Simulation summary

GeSiO₄ (I4̄), In_Si, 1 out of 5; PET-OMat-S (machine-learned potential); substitution energy 6.37 eV
cobalt cadmium silicide (Co₂CdSi) (P4/mmm); DFT-PBE; lattice constant a 2.775 Å; lattice constant c 6.632 Å; density 8.400 g/cm³; mean distance to the nearest neighbour 2.459 Å; shortest distance between two atoms 2.354 Å
LiPbN (P42/mmc); revTPSS; density of states within about 0.4 eV of the Fermi level 0.258 states/eV per atom
ZrSeTe, 2D form; DFT-PBEsol; lattice constant a 3.812 Å; height between the outermost atoms 3.381 Å
Ga₂Al₂GeO₈ (C2/m), (001) face, 7.6 Å thick film; DFT-PBEsol; ionization potential 6.75 eV
Si₄GeC (Pm), Mg_Si (site 7 of 8), 1 out of 24; DFT-PBE (remark: doubtful: it includes the strain energy of another functional's geometry); substitution energy -0.33 eV
manganese vanadium indium boride (MnVInB₂) (C2/m); DFT-PBE; net moment 0.15 μB per atom
Fe-Ni-Zn-Sn compound FeNiZnSn (P4mm); WC; net moment 0.62 μB per atom